Calculations on a cluster of 4 Al atoms on adsorbate-free Si(100) in the p(2×2) buckled-dimer reconstruction (lowest total energy among the structures sampled, no cluster-surface reaction) with rev-vdW-DF2 (remark: the same calculation in r2SCAN+rVV10 missed its lab check) yield an Eb/n relative to isolated adatoms (positive = attractive) of 0.47 eV, an adatom detachment energy (one atom, final state an isolated adatom) of 0.43 eV, an E/atom above the bulk metal of -0.12 eV and an energy to split into supported clusters of 2 and 2 atoms of 0.02 eV.

With LAK on r2SCAN geometries, we obtain for an O atom (bonded to 2 In, 1 Ga and 1 Zn; 2.57 Å from the defect) at an O vacancy with one H 3.8 Å away (charge -1; as H on metal; the missing O was bonded to 1 Ga and 2 Zn; the metals nearest to the vacant site are In at 1.6 Å, In at 1.8 Å, Zn at 1.9 Å, Zn at 3.5 Å and In at 3.6 Å) in amorphous 5:1:3 indium-gallium-zinc oxide (remark: such values missed their lab check; a learned potential made the glass; it may ionize in a larger cell; metals trap two of the electrons, and in HSE06 such forms are almost never as stable as charge +1) a NQCC C_Q for ¹⁷O of 2.22 MHz.

With PBEsol on HSE06 geometries, we obtain for a vacancy–silicon defect pair (VN–SiB) in cubic boron nitride (F-43m) (charge -1, spin 1/2, about C1 symmetry, nucleus: B with 3 N at 1.54 to 1.62 Å and 1 Si at 2.00 Å, 2.72 Å from the atom with the most spin) an isotropic component of the boron-11 hyperfine interaction of 27.0 MHz, a dipolar hyperfine coupling T of ¹¹B (A∥ = a_iso + 2T) of 4.65 MHz, a ¹¹B nuclear quadrupole coupling eQV_zz/h of -2.12 MHz and a net unpaired spin inside the atomic Voronoi polyhedron of 0.060 electrons.

Calculations on Si on Hf's site next to Si on Hf's site in HfO2 (Pca21) (charge +1, spin 1/2, about C1 symmetry, nucleus: Si with 4 O at 1.64 to 1.67 Å, part of the defect, 2.84 Å from the atom with the most spin) with HSE (remark: a lower, rearranged state exists; the electron may be partly the host's own) yield a net unpaired spin inside the atomic Voronoi polyhedron of -0.004 electrons, a net p-electron spin within the atom's projector augmented-wave sphere of -0.001 electrons and a d-orbital spin population in the atom's PAW sphere of -0.001 electrons.

With HSE06 on r2SCAN geometries, we obtain for an O atom (bonded to 3 In and 1 Ga; 3.22 Å from the defect) at an O vacancy (charge +2; the missing O was bonded to 4 In; nearest metals In at 2.2 Å, In at 2.5 Å, In at 2.5 Å, In at 2.6 Å and In at 3.1 Å) in amorphous 4:1:1 indium-gallium-zinc oxide (remark: such values missed their lab check; a learned potential made the glass) a NQCC C_Q for ¹⁷O of -3.13 MHz.

With r²SCAN, we obtain for the V_Nb–B complex in hexagonal niobium disilicide (P6₂22) (B at a site neighboring 4 Si) (remark: rough, from a coarse k-mesh) a V_rel of 1.8 Å³.

Calculations on interstitial Pd in ceria (CeO2) (Fm-3m) with r2SCAN with HSE06 band edges (remark: a lower state may be missing; less sure for a partly filled d or f shell; r2SCAN misplaces the host's 4f levels; an unsure finite-size correction; a charge may not be stable; the host's gap may be too narrow) yield a (4+/3+) level relative to the valence band maximum of 1.17 eV and a (4+/3+) level's depth below the conduction band minimum of 2.46 eV.

Calculations on rs-AlN with 8.33 cation% Ga and 8.33 cation% Lu (fully relaxed, single Al₄₀Ga₄Lu₄N₄₈ SQS) with r2SCAN+rVV10 yield an ECN(N) of 5.8 and a mean interatomic distance from N to its bonded neighbors of 2.053 angstrom.

With RPBE//r2SCAN+rVV10, we obtain for the reaction Co* + 2 Cl* + H2O(g) → Co vacancy + CoCl(OH)(g) + HCl(g) at a top Co atom (originally bonded to 5 Cl) on CoCl₂(10-14) (1.49 nm² supercell) (remark: r2SCAN+rVV10 missed its lab check on which materials etch) a ΔE_rxn per atom removed (overall reaction) of 1.64 eV.

With r2SCAN+rVV10//rev-vdW-DF2, we obtain for the elementary step CH₂C(O)O* + * → CHC(O)O* + H* on Rh(100) (remark: the same calculation in rev-vdW-DF2 missed its lab check) an energy barrier for the surface reaction from the adsorbed initial state of 0.85 eV.

Calculations on F diffusion along the Σ13 (31-40)[0001] symmetric tilt grain boundary in hcp Ru with RPBE (remark: the same calculation in r2SCAN missed its lab check) yield a segregation energy relative to the most stable site in bulk Ru (negative = favourable) of -1.74 eV.

With HSE06 ΔSCF on r2SCAN geometries, we obtain for a Zn atom (neighbours O at 1.94, 1.94, 1.99 and 2.15 Å; nearest metal Ga at 2.98 Å) in amorphous 1:3:2 indium-gallium-zinc oxide (pristine structure from quench run 8) (remark: not checked against measurements; a learned potential made the glass) a Zn 2p chemical shift in binding energy, referenced to the average of all Zn sites in the defect-free film of 0.08 eV.

Calculations on wurtzite ZnO with Ga on 12.5% of the cation sites and compensating vacancies on 6.25% of the cation sites (stress-free, one quasi-random Zn39Ga6O48 cell, uniform polarization reversal through the layered hexagonal structure) with GGA-PBEsol (remark: not checked against measurements) yield a polarization reversal barrier of 76.1 meV per formula unit and an energy of the switched state relative to the initial state, with the dopant sites unchanged of 6.8 meV per formula unit.

With r²SCAN, we obtain for rs-GaN with 4.17 cation% Mg and 4.17 cation% Sn (fully relaxed, single Ga₄₄Mg₂Sn₂N₄₈ SQS) (remark: the same calculation in r2SCAN+rVV10 missed its lab check) an energy relative to the wurtzite phase of 863.3 meV per formula unit.

Calculations on the band of the bend of OH bonded to Si (mixed with the Si-O stretch of OH bonded to Si; motion of the slab's own bonds; the higher in wavenumber of 2 such; 2 modes per cell) at the reacting site after the step O-SiMe3* + MoO2Cl2 → O-MoO2Cl* + SiMe3Cl (earlier: SiMe3(NMe2) binds at O-H and loses NMe2 as HNMe2) on α-cristobalite SiO2(101) with 4.9 single silanols per nm² (1.6 nm² cell) with r2SCAN+rVV10 (remark: such values missed their lab check in r2SCAN+rVV10; the product may have lower forms) yield an intensity-weighted ⟨ν̃_harm⟩ of 986 1/cm.

With r²SCAN, we obtain for monoclinic zirconia (P2₁/c) (baddeleyite cell with a < b < c and β = 99°, tensile strain along [001] under uniaxial-stress conditions) (remark: this method missed its lab check; the functionals may not fail in the same way) a σ_ideal/E of 0.092.